Sr3AgF7 (space group Cmcm) | DFT-HSE06 | computed electronic band gap: 4.31 eV
KBiCrCl6 (space group C2/c) | DFT-HSE06 | computed electronic band gap: 3.14 eV
cesium tetrabromoaluminate (space group Pnma, #62) | DFT-HSE06 | computed electronic band gap: 5.63 eV
YTiIr (space group P4/nmm, #129) | DFT-r2SCAN | computed electronic band gap: 0.00 eV
MgZr2C (space group P6_3/mmc, #194) | DFT-r2SCAN | computed electronic band gap: 0.00 eV
alpha-lithium orthoborate | DFT-HSE06 | computed electronic band gap: 7.27 eV
Sn3P4 (space group R-3m, #166) | DFT-HSE06 | computed electronic band gap: 0.00 eV
Ca2AlMoO5 (space group Cc) | DFT-HSE06 | computed electronic band gap: 2.22 eV
Na2TlMnF8 (space group C2/m, #12) | r2SCAN+U | computed electronic band gap: 2.10 eV
C19H10BrCl3O (space group P-1, #2) | r2SCAN+rVV10 | computed electronic band gap: 2.32 eV
Ag6InBi (space group Pmm2, #25) | DFT-r2SCAN | computed electronic band gap: 0.00 eV
BaCu4P2 (space group R-3m, #166) | DFT-HSE06 | computed electronic band gap: 0.00 eV